DFT results

* V2CdBr6, Hf_V center in a sheet, 1 of 10 replaced: vdW-DF-cx (remark: doubtful) total magnetic moment per cell 25 μ_B, highest spin moment of any atom 2.788 μ_B
* NbCoGe (F-43m, No. 216), neutral V_Ge center, supercell of 48 atoms: DFT-r2SCAN total magnetic moment per cell 2 μ_B, highest spin moment of any atom 0.130 μ_B
* K2NiBr5 (I4mm), Te substituting for Br (5-fold site), 1 in 20: DFT-r2SCAN total magnetic moment per cell 3 μ_B, highest spin moment of any atom 1.069 μ_B
* Mg3V2O8 (Cmce, No. 64), As_Mg center (site 1 of 2), 1 of 6 replaced: v2-sregTM total magnetic moment per cell 1 μ_B, highest spin moment of any atom 0.453 μ_B